DFT results

When AlGa3S4F4 (P3m1) is calculated with PET-MAD-S 1.6+D3(BJ) (machine-learned potential), the mean atomic volume is 19.0 Å3/atom.
We ran r2SCAN on KGaGeSe2S2 (C2) and found that its mean high-frequency relative permittivity is 4.898 and its polarization-averaged long-wavelength refractive index is 2.213.
We ran PBEsol on tetragonal InTi₂LaC (P4/mmm, #123) and found that its D(E) averaged from about 0.2 eV below to about 0.2 eV above E_F is 0.891 states/eV per atom, its electron spin polarization in an energy window around E_F is 15.65 %, its VRH shear modulus G is 53.17 GPa, its modulus of elasticity (Hill average) is 136.2 GPa, its elastic constant C11 is 201.1 GPa and its elastic constant C12 is 99.38 GPa.
When KTlInTaSe4 (I222) is calculated with HSE06, the calculated energy gap is 2.51 eV.
We ran HSE06 on cubic AgNi₄La (F-43m, #216) and found that its D(E) averaged from about 0.2 eV below to about 0.2 eV above E_F is 0.451 states/eV per atom.
When Ga4Sb3As (Cm) is calculated with r²SCAN+D3(BJ)-ATM, the D(E) averaged from about 0.4 eV below to about 0.4 eV above E_F is 0.031 states/eV per atom and the energy of mixing ΔE_mix (reference states: GaAs and GaSb, both in space group P63mc) is 26.68 meV per atom.
We ran HSE06 on PbGe2Si5 (P3m1) and found that its bulk modulus B is 76 GPa.
We ran LDA on CaMgAg (I4mm) (remark: doubtful) and found that its D(E) averaged from about 0.2 eV below to about 0.2 eV above E_F is 0.510 states/eV per atom.
We ran MACE-MPA-0 (machine-learned potential) on monoclinic Cd₄Mg₂S₃Se₃ (Cm, #8) and found that its VRH shear modulus G is 30.44 GPa, its modulus of elasticity (Hill average) is 78.44 GPa, its Voigt-Reuss-Hill Poisson ratio ν_VRH is 0.288, its longitudinal sound speed in the polycrystalline material is 4.359 km s⁻¹, its transverse acoustic velocity v_T in polycrystalline form is 2.377 km s⁻¹ and its θ_D from elastic constants is 284.5 K.
We ran HSE06 on B19 RhMo and found that its mean atomic volume is 14.2 Å3/atom.
We ran PET-OMat-S (machine-learned potential) on hexagonal titanium monosulfide (P6₃/mmc, #194) (sheared by +3% between the [11-20] and [1-100] axes) (remark: without LO-TO splitting) and found that its highest phonon wavenumber at q = 0 (without LO–TO splitting) is 367 cm-1.
When TaRuN2 (Pmm2) is calculated with MACE-MPA-0 (machine-learned potential) (remark: doubtful: it relaxed to a cell whose proportions differ from the given one's by over 8%), the mean atomic volume is 10.3 Å3/atom.
When tetragonal CsCl₂ (I4/mmm, #139) (under uniaxial strain of -0.5% in the [100] direction) is calculated with MACE-MPA-0 (machine-learned potential), the E_strained − E_unstrained is 0.046 meV per atom and the σ_uniaxial (tensile > 0) is -0.065 GPa.
We ran r2SCAN on monoclinic Sn₅GeS₂Se₂Te₂ (Cm, #8) and found that its formation energy from the elements is -0.30 eV atom⁻¹.
When Ga2GeSe (I-42d) is calculated with PET-MAD-S 1.6 (machine-learned potential), the VRH shear modulus G is 30.62 GPa, the modulus of elasticity (Hill average) is 78.64 GPa, the elastic constant C11 is 86.80 GPa, the elastic constant C12 is 48.96 GPa, the elastic constant C13 is 45.22 GPa and the elastic constant C33 is 94.10 GPa.
When monoclinic SnPb₃Ba₂S₆ (C2, #5) is calculated with LDA (remark: doubtful), the hole effective mass (harmonic mean over directions) is 0.457 m₀.
We ran HSE06 on CsNaZn2P2 (P-3m1) and found that its calculated lowest direct bandgap is 1.579 eV.
We ran r2SCAN on orthorhombic AlCo₃W₂ (Cmmm, #65) (remark: doubtful: a missing or small moment may come from starting with too little spin, or none) and found that its mean atomic volume is 12.4 Å3/atom.
We ran HSE06 on tetragonal Fe₂BaPAs (I4mm, #107) and found that its calculated energy gap is 0.00 eV.
We ran HSE06 on tetragonal Zn₃PdRh₂ (P4/mmm, #123) and found that its mean atomic volume is 13.6 Å3/atom.
When rhombohedral Ru₃Ti₂P₂ (R3m, #160) is calculated with r²SCAN+SOC, the mean atomic volume is 14.1 Å3/atom.
When hexagonal SrP (P-6m2, #187) is calculated with HSE06, the calculated lowest direct bandgap is 1.806 eV.
When tetragonal Al₈Ir₂RhTi (P4/mmm, #123) is calculated with r²SCAN+D3(BJ)-ATM, the mean atomic volume is 17.5 Å3/atom.
We ran HSE06 on TiPtZnIn (F-43m) (on the lattice of TiNiZnIn) and found that its D(E) averaged from about 0.2 eV below to about 0.2 eV above E_F is 0.359 states/eV per atom and its average v_F is 5.079 10⁵ m/s.